Calculated properties

## O monovacancy near the interface of ZnO(11-20) capped with amorphous Al2O3, 1.7 Å into the amorphous Al2O3 from interface 1, at a site bonded to 3 Al
hybrid DFT (HSE06) results
remark: one site in one model; one charge is only metastable; a nearby site is lower; a lower state of another sort isn't counted; a lower structure may be missing; this method missed its lab check; includes rebonding
vertical level above valence band of ZnO (charge +1 to +2): 0.72 eV
relaxation energy after the vertical transition (charge +1 to +2): 2.93 eV
mass-weighted displacement ΔQ between the charge states (+2/+1): 13.6 amu^½ Å